Calculated properties

ThCr2Si2-type BaRh2As2 by PET-MAD-S 1.6 (machine-learned potential) → formation energy -0.95 eV per atom
Cd5HgS3Se3 [Cm] by PET-OMAD-S (machine-learned potential) → bulk modulus 55 GPa
HfTiN [C2/m], (001) face, 19.4 Å thick by HSE06 → DOS within ~0.2 eV of EF 0.525 states/eV per atom
MgSc2In [Fm-3m], neutral Mg_Sc, 32-atom simulation cell by r²SCAN → DOS within ~0.4 eV of EF 0.717 states/eV per atom
La2PtSe [P63/mmc] by PET-OMAD-S (machine-learned potential) → volume per atom 27.7 Å3/atom
Hf2Cu2Ga [P4/mbm], (101) face, 13.2 Å thick by AM05 (remark: doubtful: it includes the strain energy of another functional's geometry) → γ_surf 2.36 J/m^2
CrHfCN [Cm], neutral Va_N, 32-atom simulation cell by PBEsol (remark: doubtful: the moment doesn't fit the electron count, so bands are partly filled on this k-mesh) → net magnetic moment of the simulation cell (spin only) 1.101 μ_B, largest single-site spin moment (m_max) 1.823 μ_B
IrAl3 [P63/mmc], Pt substituting for Ir, 12.5% Pt by r²SCAN → DOS within ~0.4 eV of EF 0.215 states/eV per atom